DFT results

monoclinic ordered K0.5Na0.5Bi (P2_1/c) / r2SCAN+rVV10 / E_form -0.40 eV per atom
tetragonal H9 Li1 Pd2 Sr3 (P4/mmm) / DFT-r2SCAN / E_form -0.58 eV per atom
double perovskite Ba2MgWO6 (Fm-3m) / DFT-HSE06 / E_form -2.79 eV per atom
hexagonal Hg1 S2 Ta1 (P-6m2) / DFT (LDA) / E_form -0.86 eV per atom
cubic double perovskite Ba2CaMoO6 / DFT-HSE06 / E_form -2.72 eV per atom
hexagonal B1 Pt1 (P6_3/mmc) / DFT-PBEsol / E_form 0.03 eV per atom
rhombohedral ordered Mg0.5Hg0.5Br2 (R-3m) / optB86b-vdW / E_form -0.97 eV per atom
cubic Br1 O1 Tl3 (Pm-3m) / r2SCAN+rVV10 / E_form -0.51 eV per atom
cubic Pb2 Rh1 (Fm-3m) / DFT-r2SCAN / E_form -0.10 eV per atom
orthorhombic F5 Ni2 (Cmmm) / r2SCAN+U / E_form -1.98 eV per atom
orthorhombic Cu1 K2 S4 V1 (Fddd) / DFT-r2SCAN / E_form -1.18 eV per atom
monoclinic Hf1 K2 Li2 Te4 (C2/m) / DFT-r2SCAN / E_form -1.19 eV per atom
rhombohedral Al2 Mg1 Te4 (R-3m) / optB86b-vdW / E_form -0.54 eV per atom
tetragonal Cs2 Hg1 I6 Pb1 (I4/m) / r2SCAN+rVV10 / E_form -1.03 eV per atom
rhombohedral H6 Na1 Tc1 Zr1 (R-3m) / DFT-r2SCAN / E_form -0.42 eV per atom
rhombohedral F6 Na1 P1 (R-3) / DFT-r2SCAN / E_form -2.93 eV per atom